formula & space group & system & method & result \\
\hline
tetragonal ordered Sc₀.₅Ga₀.₂₅Al₀.₂₅N & P4/mmm, #123 & biaxially strained by +1.2% in the (001) plane & HSE & calculated direct band gap 1.983 eV; strain energy Es 3.706 meV per atom; average of the two in-plane principal stresses (tension taken as positive) 4.847 GPa \\
rhombohedral ScNaSe₂ & R3m, #160 & keeping the ScAgSe₂ lattice & LDA+SOC & calculated electronic band gap 1.25 eV \\
tetragonal MgGeN₂ & I4̄2d, #122 & - & GGA-PBEsol & K0 157 GPa \\
orthorhombic MoCo₂B₄ & Immm, #71 & - & r²SCAN & electron-phonon resistivity at 300 K 11.2 μΩ cm \\